First-principles data

DFT-r2SCAN predicts that ruthenium in Fm3̄m, no. 225 ([100] tensile deformation with full transverse and shear relaxation) (remark: past the first instability in r2SCAN) has a lowest phonon frequency (over a small supercell's wavevectors without the translations, negative if imaginary, at 7.5% tensile strain) of -1.27 THz, a lowest phonon frequency (over a small supercell's wavevectors without the translations, negative if imaginary, at 12.5% tensile strain) of -3.17 THz and a lowest phonon frequency (over a small supercell's wavevectors without the translations, negative if imaginary, at 20% tensile strain) of -4.28 THz.
DFT-r2SCAN predicts that carbon in Fd3̄m, no. 227 ([210] tensile deformation with full transverse and shear relaxation) (remark: not checked against measurements; approximate; only a few wavevectors were tested) has a true stress at the first instability (an elastic one) of 126.8 GPa and an engineering tensile strain at the first instability of 19.9 %.